Calculations on a neutral Pd-on-In antisite defect (PdIn) in Pd2Au3In3 in P31m (24-atom cell) with optB88-vdW yield a density of states within about 0.4 eV of the Fermi level of 0.327 states/eV per atom.

Calculations on a neutral Y vacancy (VY) in YNi4Al in Cmmm (36-atom cell) with SOGGA yield a density of states within about 0.4 eV of the Fermi level of 0.829 states/eV per atom.

Calculations on L12 TaRh3 in Pm-3m with DFT (PBEsol) yield a density of states within about 0.4 eV of the Fermi level of 0.612 states/eV per atom.

Calculations on Hf2Nb16C15 in P1 (far pair) with WC yield a density of states within about 0.4 eV of the Fermi level of 0.312 states/eV per atom.

Calculations on Y2NiAl8 in P4/mmm with DFT (PBEsol) yield a density of states within about 0.4 eV of the Fermi level of 0.314 states/eV per atom.

Calculations on a Sc-for-Ti substitution (ScTi) (site 2 of 2) in Ti4SnC2P in P-6m2 (1 in 16) with r2SCAN meta-GGA yield a density of states within about 0.4 eV of the Fermi level of 0.379 states/eV per atom.

With mTASK, we obtain for a neutral Ir interstitial in IrGe4 in C2/c (30-atom cell) (remark: doubtful: the cells may differ in a second way, such as a distortion that only some of them made, so their differences needn't come from the stated change) a density of states within about 0.4 eV of the Fermi level of 0.182 states/eV per atom.

Calculations on a Zr-for-Ti substitution (ZrTi) (site 1 of 2) in NbTi2SnS8 in C2 (1 in 8) with GFN1-xTB (tight binding) (remark: doubtful: it relaxed to a cell whose proportions differ from the given one's by over 8%) yield a density of states within about 0.4 eV of the Fermi level of 0.748 states/eV per atom.